First-principles data

Calculations on the gas-phase abstraction Ti(N(CH3)2)2Cl2 + Cl → Ti(CH3NCH2)(N(CH3)2)Cl2 + HCl with r2SCAN-D4//ωB97X-D3(BJ) (remark: the same calculation in ωB97M-V missed its lab check on transition metals' reaction enthalpies) yield a reaction enthalpy at 298 K of -75.0 kJ/mol. Calculations on an O atom (in C2H8NOTi; bonded to H and Ti) of the adsorbed product of the step (O)2Ti(NMe2)2* + H2O → (O)2Ti(NMe2)(OH)* + HNMe2 (earlier: Ti(NMe2)4 binds at O-H and loses NMe2 as HNMe2, then the grafted group loses NMe2 as HNMe2 to another O-H) on hydroxylated anatase TiO2(001), with 4.7 terminal OH per nm² (coverage 0.78 per nm²) with r2SCAN+rVV10 (remark: the real surface's full reconstruction is left out; one NMe2 had taken a further hydrogen beforehand, which the equation doesn't show; the product may have lower forms) yield a bond length O-H of 0.96 Å, a bond length O-Ti of 1.80 Å and a height above the adsorbate-free surface's top heavy atom of 2.3 Å. With RPBE, we obtain for Fe_1 on Hf(0001) (remark: the same calculation in r2SCAN+rVV10 missed its lab check on metal adatoms; the adatom is metastable, as it's lower once it enters or rearranges the surface; functionals disagree on its spin; the slab's magnetism may be an artefact) an adsorption energy from the free atom (negative if bound) of -3.616 eV. Calculations on a shorted capacitor of wurtzite AlN (0001) between Al(111) electrodes (12 cation planes thick, fcc Al strained to fit the film, abrupt single-domain model) with HSE06 band edges on the r2SCAN+rVV10 line-up (remark: this method missed its lab check; an electrode reconstructed) yield an electron barrier (interface that the polarization points away from) of 2.33 eV, an electron barrier (interface that the polarization points toward) of 2.44 eV, a hole barrier (interface that the polarization points away from) of 3.35 eV and a hole barrier (interface that the polarization points toward) of 3.23 eV. Calculations on a Na_Hf center in 1T-hafnium disulfide in P-3m1, #164 (under the most favourable growth conditions for the dopant, Δμ_Na = -2.39 eV and Δμ_Hf = -5.1 eV relative to the elemental phases) with r2SCAN+rVV10 with HSE06 band edges (remark: not checked against measurements) yield a formation energy with Fermi level at valence band top (charge +1) of 3.40 eV, a formation energy with Fermi level at valence band top (charge -1) of 4.34 eV, a formation energy with Fermi level at valence band top (charge -3) of 5.08 eV and a formation energy with Fermi level in mid gap of 2.30 eV. Calculations on a nearest-neighbor Sc_Hf–V_O pair in HfZrO4 (HZO) in Pc, #7 (O site, 2 Hf + 2 Zr neighbours at a mean 2.19 Å, net moment 1 μB at charge 0 and 0 μB at charge -1, metastable form at charge 0) with HSE06 (remark: such values missed their lab check) yield a relaxation energy (charge 0, from the geometry of charge -1) of 0.94 eV, a Huang Rhys factor (charge 0, from the geometry of charge -1) of 25, an effective phonon energy (charge 0, along the 0/-1 configuration coordinate) of 31 meV, a relaxation energy (charge -1, from the geometry of charge 0) of 0.90 eV, a Huang Rhys factor (charge -1, from the geometry of charge 0) of 24 and an effective phonon energy (charge -1, along the 0/-1 configuration coordinate) of 31 meV. With r2SCAN+rVV10, we obtain for the 8-formula-unit perovskite BaZrO3 cell containing 1 Sc in place of Zr and 1 H on interstitial sites (cell relaxed to zero stress, most favorable configuration found, in space group Pm) (remark: not checked against measurements) a share of O in the valence band edge of 0.99, a share of Zr in the conduction band edge of 0.86, a share of Ba in the conduction band edge of 0.06 and a share of O in the conduction band edge of 0.05. Calculations on the band of the O-H stretch of OH bonded to Si (one mode per cell) at the reacting site before the step O-SiMe3* + MoO2Cl2 → O-MoO2Cl* + SiMe3Cl (earlier: SiMe3(NMe2) binds at O-H and loses NMe2 as HNMe2) on SiO2(101) (α-cristobalite, 4.9 single silanols/nm²) (in-plane cell area of 1.6 nm²) with PBEsol (remark: not checked against measurements) yield an infrared intensity (per cell, field normal to the surface) of 32 km/mol. Calculations on an O atom (bonded to 1 In, 1 Ga and 2 Zn; 3.81 Å from the defect) at an O vacancy (charge 0; the missing O was bonded to 1 Ga and 3 Zn; nearest metals Zn at 1.2 Å, Ga at 1.4 Å, Zn at 3.0 Å, Zn at 3.2 Å and Ga at 3.2 Å) in a-InGaZnO (In:Ga:Zn = 1:3:2) with r2SCAN (remark: not checked against measurements; a learned potential made the glass; includes a lasting rearrangement of the glass; with the core hole its sign may differ) yield an initial-state O 1s binding-energy shift (relative to its element's mean in the defect-free film) of 0.40 eV and an initial-state O 1s binding-energy shift (relative to the same atom without the defect) of 0.35 eV. Calculations on a nearest-neighbor Al_Hf–Y_Hf pair in polar orthorhombic hafnia in Pca21, #29 (q = -1, S = 1/2, approximately C1 symmetry) with DD-PBE0 on HSE06 geometries (remark: this charge is never the stable one; the electron may be partly the host's own) yield a net spin on all the Al atoms of -0.01 electrons, a net spin on all the Hf atoms of -0.01 electrons, a net spin on all the O atoms of 1.02 electrons and a net spin on all the Y atoms of 0.00 electrons. Calculations on a nearest-neighbor Zn_Ga–Ga_i pair in monoclinic gallium(III) oxide (charge +2, on the Ga site with 4 O at 1.84 to 1.87 Å, atom: O with 3 Ga at 1.87 to 2.18 Å and 1 Zn at 2.00 Å, 2.0 Å from the defect) with r2SCAN ΔSCF (remark: such values missed their lab check) yield a core-level O 1s binding-energy shift (relative to the same site in the perfect crystal) of 0.92 eV, a core-level O 1s binding-energy shift (relative to the mean over O's sites in the perfect crystal) of 0.69 eV, an initial-state part of the O 1s shift (relative to the same site in the perfect crystal) of 1.10 eV and a final-state (screening) part of the O 1s shift (relative to the same site in the perfect crystal) of -0.18 eV. With transition-state theory on HSE06-D3(BJ)//r2SCAN+rVV10, we obtain for the reaction N-H* + N-ZnEt* → (N)2Zn* + C2H6 (later ligand exchange; following N-H* + ZnEt2 → N-ZnEt* + C2H6; the grafted Zn is bonded to one N and one NH2 of the surface) on β-Si3N4(0001) (NH2: 6.0/nm², NH: 6.0/nm²) (in-plane supercell area of 1.50 nm²) (remark: r2SCAN+rVV10 missed its lab check on barriers; a lower path may exist; may be largely strain) a log10 of the rate constant of crossing the barrier in s⁻¹ (100 °C) of -10.1, a log10 of the rate constant of crossing the barrier in s⁻¹ (200 °C) of -5.2, a log10 of the rate constant of crossing the barrier in s⁻¹ (300 °C) of -2.0 and a log10 of the rate constant of crossing the barrier in s⁻¹ (400 °C) of 0.2. Calculations on the reaction IrCp(CO)2* → Ir(cyclo[CCHCHCHCH])(CO)2* + H* on Ir(111) precovered with 1.2 (Cp) per nm² (1.61 nm² cell) with rev-vdW-DF2 yield a C-H distance in the transition state (breaking bond) of 1.43 Å, a magnitude of the transition state's imaginary frequency (rigid slab) of 673 cm-1, a net Bader charge on the adsorbate in the transition state of -0.33 e and a zero-point correction to the forward barrier of -0.14 eV. With HSE06 ΔSCF on r2SCAN geometries, we obtain for an In atom (neighbours O at 2.17, 2.17, 2.20, 2.21, 2.22 and 2.30 Å; nearest metal Ga at 3.09 Å) in amorphous In-Ga-O with In:Ga = 1:1 (quenched structure 8, no defects) (remark: not checked against measurements; a learned potential made the glass) a core-level In 3d binding-energy shift (relative to its element's mean in the defect-free film) of -0.16 eV. Calculations on substitutional nitrogen (N_O) near the interface in an amorphous HfO2-on-InGaZn4O7 stack, both layers amorphous (2.8 Å from interface 2 in a-HfO2, coordinated by 3 Hf and 1 Zn) with HSE06 (remark: one site in one model) yield a net spin moment (charge state +1) of 0.00 μB, a length of the N atom's shortest bond, to O (charge state +1) of 1.481 Å and an intrinsic atomic orbital (IAO) charge of the N atom (charge state +1) of -0.76 e. Calculations on a Ga atom (bonded to 5 O; 3.25 Å from the defect) at an O vacancy with one H 2.1 Å away (charge -1; as H on metal; the missing O was bonded to 1 In and 2 Ga; the metals nearest to the vacant site are Ga at 1.6 Å, Ga at 1.6 Å, In at 2.3 Å, Ga at 3.5 Å and Ga at 3.8 Å) in a-InGaZnO (In:Ga:Zn = 2:3:1) with LAK on r2SCAN geometries (remark: such values missed their lab check; a learned potential made the glass; metals trap two of the electrons, and in HSE06 such forms are almost never as stable as charge +1) yield a quadrupole coupling C_Q of ⁷¹Ga of 15.1 MHz. With HSE06 on r2SCAN geometries, we obtain for Be substituting for Al at a c-type threading screw dislocation (TSD) in hexagonal AlN (aluminum nitride) in P63mc, #186 (b = [0001], line direction [0001], lowest-energy core found, one defect every 10.0 Å along the line) (remark: the same calculation in r2SCAN missed its lab check in Si) a binding energy to the dislocation (positive if they attract, Fermi level 1.8 eV above the valence band) of 4.10 eV and a binding energy to the dislocation (positive if they attract, Fermi level 3.94 eV above the valence band) of 2.21 eV. Calculations on antipolar orthorhombic (Pbca) Hf0.5Zr0.5O2 with Eu on 6.25% of the cation sites and compensating vacancies on 1.56% of the O sites (stress-free, one quasi-random Hf15Zr15Eu2O63 cell) with r2SCAN+rVV10 (remark: not checked against measurements) yield an energy relative to the polar Pca21 phase of -12.0 meV per formula unit. Calculations on a gain peak (mostly the S-H stretch of weakly hydrogen-bonded SH bonded to Ge) in the infrared difference spectrum (after less before, reacting groups only, field normal to the surface, 20 cm-1 line width) of the step S-H* + SiMe3(NMe2) → S-SiMe3* + HNMe2 on (SH + H)/Ge(100)-(2×1) with one pair on every dimer and all pairs oriented alike along the row (in-plane cell area of 1.3 nm²) with r2SCAN+rVV10 (remark: not checked against measurements; the product may have lower forms) yield an infrared intensity gained (per cell, as that of one line of the same height) of 1.3 km/mol. Calculations on the reaction Si-CH3 + HBr → Si-Br + CH4 of one molecule with one Si-CH3 bond in Si30C10O55H30 model of organosilicate glass (SiCOH) with a methyl-to-silicon ratio of 1:3 (lowest located in a site search for this bond type) with r2SCAN on r2SCAN+rVV10 geometries (remark: the same calculation in r2SCAN+rVV10 missed its lab check on reaction energies; the glass is a bond-switching model) yield a reaction energy (from the free gas and the empty glass, with the by-product removed to the gas, negative if favourable) of -0.97 eV. Calculations on a Ga atom (bonded to 4 O; 3.89 Å from the defect) at interstitial H (charge -1; as H on metal; nearest metals Ga at 1.5 Å, Ga at 2.6 Å, Ga at 2.6 Å, In at 2.9 Å and Zn at 3.2 Å) in a-InGaZnO (In:Ga:Zn = 1:4:1) with r2SCAN (remark: not checked against measurements; a learned potential made the glass; usually not the lowest form at this charge; includes a lasting rearrangement of the glass; without the cell's charged background, about 0.2 eV higher per unit of positive charge; with the core hole its sign may differ) yield an initial-state Ga 1s binding-energy shift (relative to its element's mean in the defect-free film) of -0.08 eV and an initial-state Ga 1s binding-energy shift (relative to the same atom without the defect) of -0.05 eV. With ωB97M-V without VV10//ωB97X-D3(BJ), we obtain for gaseous Co(CO)2(NO)(SMe2) (name: dicarbonyl(dimethyl sulfide)(nitrosyl)cobalt) (remark: not checked against measurements; spin-contaminated) a mean static electronic polarizability of 18.3 Å³. With r2SCAN, we obtain for an O atom (bonded to 1 In and 2 Ga at 1.87 to 2.08 Å) in amorphous In-Ga-O with In:Ga = 1:2 (quenched structure 6, no defects) (remark: such values missed their lab check; a learned potential made the glass) a quadrupole coupling C_Q of ¹⁷O of 5.60 MHz and a field-gradient asymmetry η of 0.25. With r2SCAN, we obtain for cation-deficient rocksalt Zn0.67Mg0.33O with 12.5% In and 6.25% compensating vacancies on the cation sublattice (no applied stress, one SQS realization with cell contents Zn23Mg16In6O48) (remark: not checked against measurements) a lattice constant a of 4.302 Å. With binary-encounter-Bethe (BEB) theory on G0W0 levels//ωB97X-D3(BJ), we obtain for gaseous SiH2BrI (name: bromoiodosilane) (remark: not checked against measurements) an electron-impact ionization rate coefficient (Maxwellian electrons, kT = 2 eV) of 4.9e-16 m³/s, an electron-impact ionization rate coefficient (Maxwellian electrons, kT = 3 eV) of 4e-15 m³/s, an electron-impact ionization rate coefficient (Maxwellian electrons, kT = 5 eV) of 2.4e-14 m³/s and an electron-impact ionization rate coefficient (Maxwellian electrons, kT = 10 eV) of 1.1e-13 m³/s. Calculations on the wet-etch step in which HCl in water breaks the Sn-O bond of the SnO cluster model Sn(OH)-OSnOH (pathway with the new ligand coordinating to the metal first, 3 additional explicit waters, preformed etchant complex at 1 mol/L) with ωB97M-V/C-PCM//B3LYP-D4 (remark: this method missed its lab check; the change with temperature is unreliable; rough, as its top isn't a saddle; the metal has fewer neighbors than in many solids, so may react far more easily than its film; the metal may hold too few waters; ωB97M-V's barriers on metals are below measured ones; forms with a further bridge, which can be much lower, were left out) yield a log10 of the Eyring rate per bond in s⁻¹ (80 °C, 1 mol/L of preassociated etchant) of 10.7. With r2SCAN+rVV10, we obtain for calcium and niobium co-doped GaN, hexagonal BN-like polymorph with planarity enforced, 8.33% and 4.17% of cation sites respectively (no applied stress, one SQS realization with cell contents Ga42Ca4Nb2N48) a volume per cation site of 23.07 Å³ and a c/a ratio of 1.387. With r2SCAN+rVV10, we obtain for a bilayer of PtSSe (S-Pt-Se from the bottom) on ZrS2 in AbC CbA stacking (sites lettered from the bottom, anions in capitals, strained to a common lattice) (remark: not checked against measurements) an energy relative to AbC AcB stacking of 81.24 meV per unit cell, an interlayer spacing between the facing atomic planes of 3.595 Å and an electrostatic potential step (vacuum above minus below) of 855.0 mV. With r2SCAN ΔSCF on HSE06 geometries, we obtain for an O atom (bonded to 2 Si at 1.63 to 1.65 Å with an angle of 124°; 2.6 Å from the defect's centre; 5.9 Å into the amorphous SiO2 from the interface) at an O vacancy (charge 0; 3.4 Å into the amorphous SiO2 from the interface) in a stack of SiO2 on (110) silicon (remark: atoms' shifts narrowly missed their lab check; one small model of the interface) a core-level O 1s binding-energy shift (relative to the mean line inside the amorphous SiO2 without the defect) of -0.28 eV. With ωB97M-V/SMD//B3LYP-D4, we obtain for the third intermediate in the aqueous cleavage of the Si-N bond of SiF3-NHBH2 (a cluster model of SiBN) by acid hydrolysis with H3O⁺ (3 further explicit waters, etchant at 1 mol/L, associative path; at this point: adduct) a Si-N Wiberg bond order (bond to the leaving group) of 0.45, an intrinsic atomic orbital charge on the central Si of 1.99 e and an intrinsic atomic orbital charge on the leaving N of -0.83 e. With rev-vdW-DF2, we obtain for the band of the rock of CH3 bonded to three Ru (the higher in wavenumber of 2 such; one mode per cell) at the reacting site after the step InMe3 → InMe2* + Me* on bare Ru(0001) (1.0 nm² cell) (remark: such values missed their lab check in r2SCAN+rVV10; the product may have lower forms) a harmonic wavenumber of 460 cm-1. With TASK, we obtain for a C dangling bond (backed by three Si, a C adatom over a second-layer C) with added F near the interface of nitrided SiO2 on the polar faces of 4H-SiC (nitrided SiO2/4H-SiC(0001) Si-face interface 1, 0.4 Å into the amorphous SiO2) (remark: one site in one model; a metastable level in HSE06; a lower structure may be missing; the same calculation in HSE06 missed its lab check) a transition level above valence band of 4H-SiC (+2/+1) of 0.90 eV.